1. ZrSi2GeO8 in Cm: DFT (LDA) electron effective mass 0.59 mₑ